First-principles data

ZnSn2Sb2 in I41/amd; HSE06+D3; density 5.88 g/cm³
La₂Mg₃N₄ in P2₁/m; r2SCAN; density 5.02 g/cm³; energy above competing phases 13 meV/atom; cohesive energy 4.75 eV/atom
NiAlSb in Pmmn; r2SCAN+rVV10; density 5.96 g/cm³; energy above competing phases 334 meV/atom; cohesive energy 3.93 eV/atom; states at Fermi level 0.41 per eV per atom
CrHfO₅ in Pnma; r2SCAN+rVV10; density 4.20 g/cm³; energy above competing phases 42 meV/atom; cohesive energy 6.11 eV/atom
TaBeB in P4₂mc; r2SCAN; density 11.26 g/cm³; energy above competing phases -82 meV/atom; cohesive energy 6.71 eV/atom; states at Fermi level 0.04 per eV per atom
LiBaB₈ in P4mm; r2SCAN; density 3.71 g/cm³; energy above competing phases 19 meV/atom; cohesive energy 5.73 eV/atom; states at Fermi level 0.09 per eV per atom
GdTaB₄ in P6/mmm; r2SCAN; density 10.02 g/cm³; energy above competing phases 67 meV/atom; cohesive energy 6.80 eV/atom; states at Fermi level 0.14 per eV per atom
MoGa₂B in P3̄m1; r2SCAN; density 7.36 g/cm³; energy above competing phases 138 meV/atom; cohesive energy 4.51 eV/atom; states at Fermi level 0.63 per eV per atom
Hf₃WN₆ in P3̄1c; r2SCAN; density 10.77 g/cm³; energy above competing phases 155 meV/atom; cohesive energy 6.90 eV/atom
ZrRuP₂ in Pnma; r2SCAN+rVV10; density 6.66 g/cm³; energy above competing phases 304 meV/atom; cohesive energy 5.76 eV/atom; states at Fermi level 0.34 per eV per atom
Cr₆C in Pmmm; r2SCAN; density 6.45 g/cm³; energy above competing phases 231 meV/atom; cohesive energy 3.85 eV/atom; states at Fermi level 0.51 per eV per atom
CuAu2GeP2 in P-1; r2SCAN+rVV10; density 9.20 g/cm³; energy above competing phases 50 meV/atom; cohesive energy 3.91 eV/atom; states at Fermi level 0.19 per eV per atom
RbDy₂AlO₅ in P2; r2SCAN; density 6.26 g/cm³
Sc₄ZrN₂ in P3m1; r2SCAN; density 4.19 g/cm³; energy above competing phases 25 meV/atom; cohesive energy 5.72 eV/atom; states at Fermi level 0.57 per eV per atom
YPdRuO₅ in P2₁/c; r2SCAN; density 6.55 g/cm³; energy above competing phases 74 meV/atom; cohesive energy 5.40 eV/atom
Mg₃SnO₅ in Cmcm; r2SCAN; density 4.97 g/cm³; cohesive energy 5.01 eV/atom
NaSmUO₅ in P1̄; r2SCAN; density 6.87 g/cm³
ScAl(BO₃)₂ in R3̄; r2SCAN; density 3.53 g/cm³; energy above competing phases 2 meV/atom; cohesive energy 6.82 eV/atom
MgTaO in P-3m1; r2SCAN; density 9.34 g/cm³; energy above competing phases 568 meV/atom; cohesive energy 5.59 eV/atom; states at Fermi level 0.30 per eV per atom
ZnFe₂GeN₄ in R3̄m; r2SCAN; density 6.15 g/cm³; energy above competing phases 301 meV/atom; cohesive energy 4.17 eV/atom
InThMo₂N₅ in P3; r2SCAN; density 8.35 g/cm³; energy above competing phases 126 meV/atom; cohesive energy 5.58 eV/atom; states at Fermi level 0.16 per eV per atom
CoNi₂ in Pnma; r2SCAN; density 9.23 g/cm³; energy above competing phases 15 meV/atom; cohesive energy 4.67 eV/atom; states at Fermi level 0.89 per eV per atom
Cr₅Si₃ in F222; r2SCAN; density 5.44 g/cm³; energy above competing phases 98 meV/atom; cohesive energy 4.05 eV/atom; states at Fermi level 0.43 per eV per atom [measured: Cr5Si3 (I4/mcm): density = 5.73 g/cm³ (X-ray)]
RaRhCuH₆ in I4/mcm; r2SCAN; density 5.11 g/cm³; energy above competing phases 57 meV/atom; cohesive energy 3.05 eV/atom
BaIn₂O₄ in P2₁/m; r2SCAN; density 6.22 g/cm³; cohesive energy 4.77 eV/atom
InZr3N5 in C2/m; r2SCAN; density 6.28 g/cm³; energy above competing phases 87 meV/atom; cohesive energy 6.16 eV/atom
AlTaWO7 in P-1; r2SCAN+rVV10; density 7.90 g/cm³; energy above competing phases 36 meV/atom; cohesive energy 6.90 eV/atom
W₅AuBi in P3m1; r2SCAN; density 16.89 g/cm³; energy above competing phases 59 meV/atom; cohesive energy 6.45 eV/atom; states at Fermi level 0.42 per eV per atom
Cd₂Ga₃P₃Se₂ in Imm2, spin polarization neglected; r2SCAN+rVV10; density 4.96 g/cm³; cohesive energy 3.33 eV/atom
ZrMo₂O₆ in Pbcn; r2SCAN; density 6.10 g/cm³; energy above competing phases 46 meV/atom; cohesive energy 6.39 eV/atom; states at Fermi level 0.15 per eV per atom
CuMg₃Ni₂O₆ in Cm; r2SCAN+U; density 5.21 g/cm³; energy above competing phases 47 meV/atom
LuAl₃O₆ in Pnma; r2SCAN; density 6.17 g/cm³; energy above competing phases 51 meV/atom; cohesive energy 6.64 eV/atom